Simulation summary

| Formula | Space group | Theory | Remark | Result |
|---|---|---|---|---|
| zirconium rhodium silicide ZrRhSi | #62 | SCAN | doubtful: it includes the strain energy of another functional's geometry | formation energy -1.2 eV/atom |
| intermetallic Rh3Al | #221 | r2SCAN | - | electron-phonon coupling constant λ 0.438; electrons' mean free path at 300 K 4.650 nm |